compound  symmetry  case  theory  remark  result
VCr3  No. 123  neutral Cr on the vanadium site, cell size N_atoms = 32  r2SCAN+rVV10  -  electronic density of states near the Fermi level (within about 0.4 eV) 0.558 states/eV per atom
MnGe2  No. 140  Co dopant on a Mn site, substituted fraction x = 1/8  r2SCAN+rVV10  doubtful: the cells may differ in a second way, such as a distortion that only some of them made, so their differences needn't come from the stated change  electronic density of states near the Fermi level (within about 0.4 eV) 0.386 states/eV per atom; spin polarisation of the electronic states near the Fermi level -12.96 %; total spin magnetic moment of the cell 15.97 Bohr magnetons; maximum atom-resolved spin moment 3.435 Bohr magnetons
MnPd5S  No. 123  Co dopant on a Mn site, substituted fraction x = 1/4  r2SCAN+rVV10  -  electronic density of states near the Fermi level (within about 0.4 eV) 0.402 states/eV per atom; spin polarisation of the electronic states near the Fermi level 4.74 %; total spin magnetic moment of the cell 18.03 Bohr magnetons; maximum atom-resolved spin moment 4.393 Bohr magnetons
Ca2Pt3InAl4  No. 115  Y dopant on a Ca site, dopant: Y, 12.5%  MGGAC  -  electronic density of states near the Fermi level (within about 0.4 eV) 0.448 states/eV per atom